HfTa4Si3 (space group I4/mcm)
functional: OFR2
DOS near EF (about ±0.4 eV): 0.581 states/eV per atom

NiPt (space group I41/amd), (001) slab, 7.6 Å thick
functional: DFT-r2SCAN
remark: doubtful
orbital moment m_orb of the most strongly magnetic element: 0.024 μB

La3NPBi (space group P21/m), (010) slab, 4.3 Å thick
functional: vdW-DF-cx
electron affinity (EA): 2.42 eV

Sc5Ru4Pt (space group P4/mmm)
functional: DFT-r2SCAN
a: 3.208 Å
unit-cell edge length c: 16.05 Å
theoretical density: 8.284 g/cm³
mean nearest-neighbour (NN) spacing: 2.752 Å
shortest interatomic contact: 2.718 Å

VSbO5 (space group C2/c), Sn-on-Sb substitution, on 1 of 4 sublattice sites
functional: DFT-r2SCAN
cell spin magnetic moment: 1 μB
highest spin magnetic moment among all atomic sites: 0.315 μB

KNaC2 (space group Pnma), (010) surface, 8.2 Å film
functional: SCAN+rVV10
remark: doubtful: it includes the strain energy of another functional's geometry
surface energy γ: 0.55 J/m2

HfPt2Au (space group P4/mmm)
functional: OFR2
DOS near EF (about ±0.2 eV): 0.270 states/eV per atom
mean magnitude of the group velocity on the Fermi surface: 7.395 10⁵ m/s

Li3Tl2Br5 (space group C2/m), (010) slab, 4.2 Å thick
functional: DFT-r2SCAN
electron affinity (EA): 2.21 eV